First-principles data

C2 Hf8 N8 Sr1 [#13]; DFT-r2SCAN; magnetization M: 0.00 μB per atom
Al1 Ca2 Hg1 [#225]; DFT-r2SCAN; magnetization M: 0.00 μB per atom
Ce4 Co3 Fe1 Si4 [#111]; DFT-r2SCAN; magnetization M: 0.23 μB per atom
(AsF5)15(PF5) [P-6m2]; rev-vdW-DF2; magnetization M: 0.00 μB per atom
Cl6 Gd1 La17 O24 [#10]; DFT-r2SCAN (remark: the magnetic order is undecided); magnetization M: 0.15 μB per atom
Al1 Ga1 Mo1 [#38]; r2SCAN+rVV10; magnetization M: 0.00 μB per atom
P1 S4 Zr3 [#194]; DFT-r2SCAN; magnetization M: 0.00 μB per atom
Al1 Co3 Nb20 Pt6 [#6]; DFT-r2SCAN; magnetization M: 0.07 μB per atom
F6 Ge2 Ni1 [#205]; r2SCANh; magnetization M: 0.00 μB per atom
Cu1 H4 O4 Rb1 [#38]; r2SCAN+rVV10; magnetization M: 0.00 μB per atom
Ba4 Cu1 Nb4 O20 Rb1 Ta2 [#6]; DFT-r2SCAN; magnetization M: 0.00 μB per atom
La2 Ni3 Pd1 Sb4 [#49]; DFT-r2SCAN; magnetization M: 0.00 μB per atom
Cu2 Li4 P1 Sb1 [#31]; DFT-r2SCAN; magnetization M: 0.00 μB per atom
Cl12 Cr2 Na1 Tl3 V2 [#1]; DFT-r2SCAN (remark: the magnetic order is undecided); magnetization M: 0.00 μB per atom
Be1 Ga1 Ti1 [#194]; DFT-r2SCAN; magnetization M: 0.00 μB per atom
Al1 Cu1 Hg1 Te4 Zn1 [#82]; r2SCAN+rVV10; magnetization M: 0.00 μB per atom